AlB2-type YB₂ in P6/mmm was studied in r2SCAN+SOC, where its formation enthalpy equals -0.64 eV per atom. SrAc2S2H4 in I4/mmm was studied in SevenNet-0 (machine-learned potential), where its formation enthalpy equals -1.26 eV per atom. monoclinic Tl₂Cu₆SeS₃ in Cm was studied in DFT-r2SCAN, where its formation enthalpy equals -0.28 eV per atom. AgMg2AlS4 in I-42m was studied in DFT-r2SCAN, where its formation enthalpy equals -1.31 eV per atom. Within PET-OMat-S (machine-learned potential), tetragonal SnGe₄C in I4̄m2 is found to have a formation enthalpy of 0.48 eV per atom. Within r2SCAN+D3(BJ)-ATM, Mg2Zn3HgO6 in C2 is found to have a formation enthalpy of -1.76 eV per atom. trigonal BaLuO₆I in P312 was studied in PBEsol+D3(BJ), where its formation enthalpy equals -1.97 eV per atom. Within rMS-RPBEl, orthorhombic Sc₂Co₂MnRuGe₄ in C222 (remark: not the ground state; doubtful: it includes the strain energy of another functional's geometry) is found to have a formation enthalpy of -0.51 eV per atom. orthorhombic SrCaMgPAs in Cmc2₁ was studied in r2SCAN+D3(BJ), where its formation enthalpy equals -1.31 eV per atom. rhombohedral CsKO in R3m was studied in DFT-PBEsol, where its formation enthalpy equals -1.06 eV per atom. Within SevenNet-0 (machine-learned potential), tetragonal Al₄AsS₃ in I4/mmm is found to have a formation enthalpy of -0.39 eV per atom. CeLiGe in P63/mmc was studied in DFT-HSE06 (remark: doubtful: the run may have ended in a false, metastable or unconverged electronic or spin state), where its formation enthalpy equals -0.69 eV per atom. tetragonal MgCdF₄ in I4₁md was studied in DFT-r2SCAN, where its formation enthalpy equals -3.11 eV per atom. Within DFT-PBEsol, trigonal Mg₆Se₅O in P31m is found to have a formation enthalpy of -1.42 eV per atom. Zn4SSe2Te in Amm2 was studied in SCAN (remark: doubtful: it includes the strain energy of another functional's geometry), where its formation enthalpy equals -0.70 eV per atom. Within DFT-r2SCAN, Zr2Si3C5 in I-4m2 is found to have a formation enthalpy of -0.19 eV per atom. Within optB88-vdW, tetragonal LaCuGe₂Si in I4mm is found to have a formation enthalpy of -0.42 eV per atom. orthorhombic NbCrMo in Imma was studied in r2SCAN+rVV10, where its formation enthalpy equals 0.15 eV per atom. Within DFT-HSE06, orthorhombic Zr₅Al in Cmmm is found to have a formation enthalpy of -0.16 eV per atom. Within DFT-r2SCAN, ScAgCd2 in Fm-3m is found to have a formation enthalpy of -0.22 eV per atom. Within r2SCAN+D3(BJ)-ATM, hexagonal BaCaO₂ in P6₃/mmc is found to have a formation enthalpy of -2.98 eV per atom. ZrNbFe2 in P4/mmm was studied in PET-OMat-S (machine-learned potential), where its formation enthalpy equals -0.12 eV per atom. tetragonal LaRu₂Ga₂C in P4/mmm was studied in PET-OMAD-S (machine-learned potential), where its formation enthalpy equals -0.42 eV per atom. Within DFT-r2SCAN, AgInGa4Te3SSe4 in Cm is found to have a formation enthalpy of -0.53 eV per atom.